Simulation summary

formula; space group; system; functional; remark; substitution energy E_sub [eV]
Ti5NiSb3; P63/mcm; Zr substituting for Ti (8-fold site), 1 in 20; SevenNet-0 (machine-learned potential); -; -0.05
orthorhombic SrNi2Ga2; Cmme, No. 67; cobalt dopant on a nickel site (Co_Ni) (5-fold site), substituted fraction x = 1/12; DFT-PBEsol; -; 0.60
wolframite-type InVO4; P2/c; Ga substituting for V, 1 in 4; r2SCAN+D3(BJ); -; 6.20
wadsleyite (Mg2SiO4); -; manganese dopant on a silicon site (Mn_Si), substituted fraction x = 1/8; r2SCAN+rVV10; doubtful: the cell isn't fully relaxed; 4.53